| crystal | symmetry | case | functional | remark | result |
|---|---|---|---|---|---|
| Cs2ReFBr5 | I4mm | (100) surface, 3.7 Å film | hybrid DFT (HSE06) | not the ground state | largest single-site spin moment (m_max) 1.651 Bohr magnetons |
| Nb2Ru6B | Fm-3m | - | DFT (r2SCAN) | - | unit-cell parameter a 7.900 Å |